Q: What does r²SCAN+D3(BJ) give for ordered W<sub>0.25</sub>Mo<sub>0.75</sub>SeTe in #156?
A: The wavenumber of the lowest-lying optical phonon at the Brillouin zone centre (negative if imaginary) is 16.23 1/cm.

Task: estimate the MACE-MPA-0 (machine-learned potential) result for SrLaAgIn in #216.
Answer: wavenumber of the lowest-lying optical phonon at the Brillouin zone centre (negative if imaginary) 48.68 1/cm

Task: estimate the MEAM (force field) result for B20 PtAl in P213 (+2.4% uniaxial strain along [111]).
Answer: wavenumber of the lowest-lying optical phonon at the Brillouin zone centre (negative if imaginary) 61.74 1/cm

Task: estimate the PET-OMat-S (machine-learned potential) result for orthorhombic TiCrRu5Ir in No. 38 (under an applied pressure of 8 GPa).
Answer: wavenumber of the lowest-lying optical phonon at the Brillouin zone centre (negative if imaginary) 104.2 1/cm

Q: What does HSE give for ordered CsPbICl<sub>1.5</sub>Br<sub>0.5</sub> in #38 (under +5.4% shear between [100] and [001])?
A: The wavenumber of the lowest-lying optical phonon at the Brillouin zone centre (negative if imaginary) is 11.14 1/cm.

Task: estimate the SevenNet-l3i5 (machine-learned potential) result for ordered Ba<sub>0.5</sub>Sr<sub>0.5</sub>F<sub>2</sub> in #123.
Answer: wavenumber of the lowest-lying optical phonon at the Brillouin zone centre (negative if imaginary) 102.5 1/cm

Q: What does GGA-PBEsol give for Li3Cl2At in Imm2 (-1.2% biaxial strain in the (001) plane)?
A: The wavenumber of the lowest-lying optical phonon at the Brillouin zone centre (negative if imaginary) is 53.13 1/cm, the relative permittivity ε<sub>r</sub> (electronic contribution, averaged over directions) is 3.144 and the zero-frequency electronic refractive index (directional average) is 1.773.

Q: What does GGA-PBEsol give for In2B3As3Sb2 in Imm2 (at 16 GPa) (remark: doubtful: the k-mesh, or the interpolation on it, may be too coarse)?
A: The wavenumber of the lowest-lying optical phonon at the Brillouin zone centre (negative if imaginary) is -67.69 1/cm.

Q: What does HSE give for PbHg<sub>3</sub>S<sub>4</sub> in #121?
A: The wavenumber of the lowest-lying optical phonon at the Brillouin zone centre (negative if imaginary) is 22.98 1/cm.

Q: What does EAM (force field) give for γ′-trinickel aluminide (+1.6% biaxial strain parallel to (001), zero out-of-plane strain)?
A: The wavenumber of the lowest-lying optical phonon at the Brillouin zone centre (negative if imaginary) is 204.8 1/cm.

Task: estimate the r²SCAN result for ordered Mg<sub>0.5</sub>Cd<sub>0.25</sub>Zn<sub>0.25</sub>Te in #115 (external pressure of 3 GPa).
Answer: wavenumber of the lowest-lying optical phonon at the Brillouin zone centre (negative if imaginary) 29.31 1/cm, relative permittivity ε<sub>r</sub> (electronic contribution, averaged over directions) 6.164 and zero-frequency electronic refractive index (directional average) 2.483

Q: What does GGA-PBEsol give for SrAl<sub>2</sub>P<sub>2</sub> in #166?
A: The wavenumber of the lowest-lying optical phonon at the Brillouin zone centre (negative if imaginary) is 115.7 1/cm.